DFT results

When Ru$_{Ti}$ in rutile (titania) (charge 0, spin 1, about D2h symmetry, nucleus: Ru with 6 O at 1.94 to 2.00 Å, part of the defect and with the most spin) is calculated with HSE06 (remark: not checked against measurements), the ¹⁰¹Ru NQCC (eQV_zz/h) is 157 MHz and the asymmetry of the EFG tensor is 0.34.